compound, symmetry, case, experiment, functional, remark, result
a-In–Ga–Zn–O with cation ratio In:Ga:Zn = 3:1:1, -, "In atom (bonded to 6 O; 3.92 Å from the defect) at an O vacancy holding one H (charge -1; as H on metal; the missing O was bonded to 2 In and 2 Zn; nearest metals Ga at 1.6 Å, In at 1.6 Å, Zn at 2.1 Å, Ga at 3.2 Å and Zn at 3.4 Å)", -, DFT (r2SCAN), "such values missed their lab check, which had only other elements; a learned potential made the glass; it may ionize in a larger cell; metals trap two of the electrons, and in HSE06 such forms are almost never as stable as charge +1", quadrupole coupling C_Q of ¹¹⁵In 158 MHz; field-gradient asymmetry η 0.60
amorphous Al2O3 with 7.2 OH per nm², -, "reaction GaMe3 → GaMe2* + Me* (GaMe3 = trimethylgallium), 1.11 nm² cell", -, optB88-vdW//r²SCAN+rVV10, r2SCAN+rVV10 missed its lab check on barriers; includes a surface proton's move; one patch of a glass that a learned potential made; other bonds change too; the slab has a lower form, activation barrier (from the adsorbed state) 1.62 eV
clean Cu(111) surface, -, "Al atom (bonded to 3 C, and to 3 Cu of the surface) of intact adsorbed AlMe3, coverage 1.14 × 10¹⁴ cm⁻²", -, PBEsol ΔSCF on r²SCAN+rVV10 geometries, not checked against measurements, "core-level Al 2p3/2 binding-energy shift (relative to Al bonded to 3 C in gaseous AlMe3, after adding the adsorbate-free surface's work function) -2.12 eV"
"dissociative (e,2e) reaction of gas-phase TaCl2Br leading to neutral TaClBr and the Cl⁺ ion", -, -, -, CCSD(T)//ωB97X-D3(BJ), not checked against measurements; a ground state's spin is unsure, thermochemical threshold energy at 0 K 17.56 eV
"one Sb atom on free-standing monolayer 1T-PtS2 with two S vacancies, one in each face and as close as they can be", -, -, -, RPBE on r²SCAN+rVV10 geometries, the same calculation in r2SCAN+rVV10 missed its lab check; may not be converged; the empty opening is metastable, "binding energy (at its deepest site, against the free atom, positive if bound) 2.80 eV; energy relative to the free atom (at the transition state for passing through) -1.15 eV; energy relative to an adatom on the pristine sheet (at its deepest site) -2.53 eV; energy relative to an adatom on the pristine sheet (at the transition state for passing through) -0.87 eV"
Fe, "Im-3m, No. 229", FM spin configuration, "saturation moment per atom 2.2 μB (bcc, 0 K)", PBEsol on rescaled RPBE geometries, -, net moment 2.1 μB/atom
w-GaN with Mg at 12.5% of the metal sites and charge-balancing vacancies at 4.17% of the N sites, -, "zero stress, single Ga42Mg6N46 SQS, homogeneous polarization switching via the nonpolar h-BN-like phase", -, HSE06 on r²SCAN+rVV10 geometries, not checked against measurements, switching barrier 364.1 meV per formula unit
wurtzite AlN, -, "O-on-N substitution (O_{N}), charge-state-specific ground-state geometry", -, hybrid DFT (HSE06), not checked against measurements, "relaxation volume (charge -1, Fermi level at the valence band top) 5.2 Å³; relaxation volume (charge -1, Fermi level at the conduction band bottom) -1.8 Å³; slope of the formation energy with tensile biaxial strain in the (001) plane (charge -1, Fermi level at the valence band top) -159 meV/%; slope of the formation energy with tensile strain under uniaxial stress along [100] (charge -1, Fermi level at the valence band top, minimum over orientations) -71 meV/%; slope of the formation energy with tensile strain under uniaxial stress along [100] (charge -1, Fermi level at the valence band top, maximum over orientations) -27 meV/%"
gaseous CH3CHCF3, -, -, -, ωB97M-V//ωB97X-D3(BJ), not checked against measurements, adiabatic electron affinity 1.16 eV
"vacancy-compensated Sc-doped Pca2₁ HfO2, Sc on 6.25% of cation sites and vacancies on 1.56% of O sites", -, "(001) film, in-plane biaxial strain +2%, a single quasi-random Hf30Sc2O63 configuration", -, r²SCAN+rVV10, -, effective coordination number of Sc 6.0; mean bond length of Sc 2.147 Å; effective coordination number of Hf 6.6; mean bond length of Hf 2.140 Å; effective coordination number of O 3.4; mean bond length of O 2.141 Å
the reaction NH3* + Br* → NH2* + HBr* on Al-terminated γ-TiAl(110), -, -, -, harmonic transition-state theory on rev-vdW-DF2, this method missed its lab check on barriers; a lower minimum lies just before the saddle, "log10 of the forward rate constant in s⁻¹ (200 °C, per site at unit coverages) -2.1; log10 of the forward rate constant in s⁻¹ (300 °C, per site at unit coverages) 0.4; log10 of the forward rate constant in s⁻¹ (400 °C, per site at unit coverages) 2.1"
"methyl-terminated amorphous SiO2 with residual OH (2.8 Si-CH3 and 1.4 OH per nm²), a model of SiOCH", -, "AlCl3 adsorbed, 1.45 nm² of surface per supercell", -, transition-state theory on ωB97M-V//r²SCAN+rVV10, not checked against measurements; one patch of a glass that a learned potential made; the slab may have a lower form, Arrhenius activation energy of molecular desorption (250 °C) 1.34 eV; log10 of the rate constant of molecular desorption in s⁻¹ (150 °C) 1.0; log10 of the rate constant of molecular desorption in s⁻¹ (250 °C) 4.1; log10 of the rate constant of molecular desorption in s⁻¹ (350 °C) 6.1; log10 of the rate constant of molecular desorption in s⁻¹ (450 °C) 7.6
bare Ru(0001), -, "S atom (in OS; bonded to O, and to 2 Ru of the surface) of reacted SOCl2 (split into OS (on Ru) and 2 × Cl (on Ru)), coverage 0.99 per nm²", -, RPBE ΔSCF on r²SCAN+rVV10 geometries, not checked against measurements; other products may be lower, "core-level S 2p3/2 binding-energy shift (relative to S bonded to O and 2 Cl in gaseous SOCl2, after adding the adsorbate-free surface's work function) -6.38 eV"
P2* → 2 P* on the Si-terminated (110) surface of Mo3Si, -, -, -, harmonic transition-state theory on optB88-vdW//rev-vdW-DF2, the same calculation in rev-vdW-DF2 missed its lab check on barriers; a bond is so stretched that an adsorbate may be little more than its pieces, log10 of the forward rate constant in s⁻¹ (200 °C) 10.2; log10 of the forward rate constant in s⁻¹ (300 °C) 10.6; log10 of the forward rate constant in s⁻¹ (400 °C) 10.9
tetragonal PbTiO3(001) thin film (space group P4mm) with platinum (001) top and bottom electrodes shorted together, -, "17 cation planes thick, ending in PbO, fcc Pt strained to fit the film, abrupt single-domain model, with Sr in place of all the outermost cations at its top interface, polarized toward the top interface", -, RPBE on r²SCAN+rVV10 geometries, "the same calculation in HSE06 missed its lab check; carriers spilled into the film in r2SCAN+rVV10, so barriers and fields reflect a pinned band edge, not the interface", electron barrier (interface that the polarization points away from) 0.99 eV; electron barrier (interface that the polarization points toward) -0.30 eV; hole barrier (interface that the polarization points away from) 0.73 eV; hole barrier (interface that the polarization points toward) 2.02 eV
InGaZnO4 in a low-density amorphous state at 5.24 g/cm³, -, "O atom (bonded to 1 In, 1 Ga and 1 Zn; to 2 In and 1 Ga without the defect; 3.21 Å from the defect) at interstitial H (charge -1; as a hydroxyl; nearest metals Zn at 2.4 Å, Zn at 2.5 Å, Zn at 2.6 Å, In at 3.1 Å and Ga at 3.3 Å)", -, HSE06 on r²SCAN geometries, "such values missed their lab check; a learned potential made the glass; metals trap two of the electrons, and in HSE06 such forms are almost never as stable as charge +1; includes a lasting rearrangement of the glass", quadrupole coupling C_Q of ¹⁷O 5.35 MHz
isolated neutral He–He atom pair, -, "lowest electronic state found, relative to the separated-atom limit", -, scalar-relativistic CCSD(T), "the same calculation in r2SCAN missed its lab check on noble gases' repulsion below 80 eV; less sure, as one determinant describes the pair poorly", interaction energy (0.4 Å apart) 41.20 eV
clean (-111) surface of monoclinic HfO2, -, "ordered monolayer of the thiol C7H8S (R-SH → RS* + H*, R = benzyl, H* on a surface anion), grafting density 2.29 molecules/nm², 1 per simulation cell", -, rev-vdW-DF2, -, mean number of bonds to the surface 2 per molecule; mean bond length from the molecule's S to the surface's Hf 2.73 Å
a-In–Ga–Zn–O with cation ratio In:Ga:Zn = 1:3:6, -, metal with a share of the trapped electrons at an O vacancy holding one H (charge -1; with two electrons trapped on metals), -, DFT (r2SCAN), such values missed their lab check; a learned potential made the glass; some sites may ionize in a larger cell; some sites aren't minima in HSE06; some sites include a lasting rearrangement of the glass; most sites are probably less stable than at charge +1, size of the quadrupole coupling C_Q of ⁷¹Ga (mean over 7 sites where that is Ga) 21.9 MHz; size of the quadrupole coupling C_Q of ⁷¹Ga (lowest of 7 sites where that is Ga) 17.3 MHz; size of the quadrupole coupling C_Q of ⁷¹Ga (highest of 7 sites where that is Ga) 30.1 MHz; scatter (1σ) of the size of the quadrupole coupling C_Q of ⁷¹Ga (over 7 sites where that is Ga) 4.1 MHz
isolated neutral Be–Cs atom pair, -, "lowest electronic state found, relative to the separated-atom limit", -, scalar-relativistic MP2, not checked against measurements, interaction energy (2.6 Å apart) 0.898 eV; interaction energy (2.8 Å apart) 0.611 eV; interaction energy (3 Å apart) 0.430 eV; interaction energy (3.25 Å apart) 0.196 eV
wurtzite AlN with Be on 4.17% of the cation sites and Sn on 4.17% of the cation sites, -, "stress-free, one quasi-random Al44Be2Sn2N48 cell", -, r²SCAN+rVV10, -, longitudinal sound speed along c at open circuit 10.71 km/s
additional F atom in a-Ta36Si14N50, -, "in one cell, at the most stable site, with nearby atoms Ta 2.05, Ta 2.19, N 2.42 Å away", -, DFT (r2SCAN), a learned potential made the glass, vibrational frequency of F in the fixed host (lowest of three modes) 280 cm⁻¹; vibrational frequency of F in the fixed host (middle of three modes) 357 cm⁻¹; vibrational frequency of F in the fixed host (highest of three modes) 480 cm⁻¹
"(OH + H)/Si(100)-(2×1) (one pair per dimer, all OH on one side of the row)", -, "Hf atom (bonded to 4 Br, and to O of the surface) of intact adsorbed HfBr4, coverage 0.85 × 10¹⁴ cm⁻²", -, r²SCAN ΔSCF on r²SCAN+rVV10 geometries, "not checked against measurements; less sure, as electrons probably drifted into a level that the hole pulls down; less sure for a transition metal in a compound", core-level Hf 4f7/2 binding-energy shift (relative to Hf bonded to 4 Br in gaseous HfBr4) -2.05 eV; final-state (screening) part of the Hf 4f7/2 shift (relative to Hf bonded to 4 Br in gaseous HfBr4) -1.39 eV
Cu2O(100) with 5.6 bridging OH/nm² (model of native copper oxide), -, "reaction O-H* + HfCl4 → O-HfCl3* + HCl at a full inhibitor layer of butanethiol (bound by BuSH + OH* → C4H9S* + H2O; 5.6 per nm²), less one molecule per cell,, surface cell area 1.43 nm², p = 10 Pa", -, transition-state theory on rev-vdW-DF2//r²SCAN+rVV10, not checked against measurements; with estimated vibrations, Arrhenius activation energy of the reaction from the adsorbed state (250 °C) 1.13 eV; log10 of the rate constant of the reaction from the adsorbed state in s⁻¹ (250 °C) 1.3; log10 of the reverse rate constant in s⁻¹ (250 °C) 11.3; log10 of the reaction probability per collision (250 °C) -12.8
gas-phase reaction Sb(NHMe)3 → SbH(NHMe)2 + HN=CH2, -, -, -, ωB97M(2)//PBE0-D3(BJ), not checked against measurements, activation enthalpy at 298 K (one step) 207.6 kJ/mol
the reaction WOF4(g) + 5 SiH3N(CH3)2(g) → WSi2(s) + 5 CH3NCH2(g) + 2 SiF2(g) + SiO(g) + 10 H2(g), -, -, -, r²SCAN+rVV10//rev-vdW-DF2, "this method missed its lab check, putting depositions too far uphill", electronic reaction energy 8.95 eV; reaction free energy with each gas at 1 bar (200 °C) 0.33 eV; reaction free energy with each gas at 1 bar (300 °C) -1.19 eV; reaction free energy with each gas at 1 bar (400 °C) -2.73 eV
N_O defect at the head-to-tail 90° (011) domain wall in Pca21 HfO2, -, "a twin that exchanges b and c, by the operation (a,c,b), charge -1, defect at (0.25, 0.75, 0.25) of the non-polar parent's cell, O site 3-fold in one domain and 4-fold in the other, one defect per 74 Å² of wall", -, r²SCAN on r²SCAN+rVV10 geometries, "not checked against measurements; the periodic cell distorts the wall's potential step; the wall slides freely from some places; a deeper place may be missing; uncorrected for its images' field, which can attract the wall", binding energy to the wall (positive if they attract) 0.059 eV
LiCu2Sn, P63/mmc, r2SCAN structure, -, r²SCAN with spin–orbit coupling + Boltzmann transport with a constant mean free path, not checked against measurements, "transverse orbital magnetoresistance Δρ/ρ (averaged over three axes, with field times mean free path at 100 T nm) 1.5 %; transverse orbital magnetoresistance Δρ/ρ (averaged over three axes, with field times mean free path at 1000 T nm) 29 %; longitudinal orbital magnetoresistance Δρ/ρ (averaged over three axes, with field times mean free path at 100 T nm) 0.32 %; longitudinal orbital magnetoresistance Δρ/ρ (averaged over three axes, with field times mean free path at 1000 T nm) 5.7 %"
amorphous In-Ga-Zn oxide (In:Ga:Zn = 10:1:1), -, "O atom (bonded to 4 In; 3.53 Å from the defect) at interstitial H (charge +1; as a hydroxyl; nearest metals In at 2.5 Å, In at 2.6 Å, In at 2.6 Å, In at 2.9 Å and In at 3.1 Å)", -, LAK on r²SCAN geometries, such values missed their lab check; a learned potential made the glass, quadrupole coupling C_Q of ¹⁷O 2.53 MHz
RP-type layered perovskite Sr4Ti3O10, -, "(001) film at -0.5% biaxial strain, space group Cmce, the ideal Ruddlesden-Popper cell's axes a ≤ b", -, r²SCAN+rVV10, this method missed its lab check; r2SCAN+rVV10 missed a lab check of how strain shifts anatase's soft mode, soft-mode frequency along a 82 cm-1; soft-mode frequency along b 82 cm-1; soft-mode frequency along c 185 cm-1; soft-mode share of the ionic permittivity along a 0.11; soft-mode share of the ionic permittivity along b 0.11; soft-mode share of the ionic permittivity along c 0.30
the aqueous cleavage of the Sn-O bond of Sn(OH)3-OSn(OH)2CH3 (a cluster model of a tin-oxo resist) by HF2⁻, -, "3 further explicit waters, etchant at 1 mol/L, a second alternative to the lowest path found, a path on which the metal first binds the new group", -, ωB97M-V/SMD//B3LYP-D4, "this method missed its lab check; the metal has fewer neighbors than in many solids, so may react far more easily than its film; the metal may hold too few waters; ωB97M-V's barriers on metals are below measured ones; forms with a further bridge, which can be much lower, were left out", Gibbs energy barrier at 25 °C (largest rise from the reactants or any minimum reached first) 53.1 kJ/mol
a-InZnO (In:Zn = 5:1), -, "In atom (bonded to 5 O; 3.59 Å from the defect) at an O vacancy holding one H (charge +1; as H on metal; the missing O was bonded to 1 In and 2 Zn; nearest metals In at 1.8 Å, Zn at 2.1 Å, Zn at 2.7 Å, In at 3.6 Å and In at 3.6 Å)", -, DFT (r2SCAN), "such values missed their lab check, which had only other elements; a learned potential made the glass", quadrupole coupling C_Q of ¹¹⁵In 161 MHz; field-gradient asymmetry η 0.55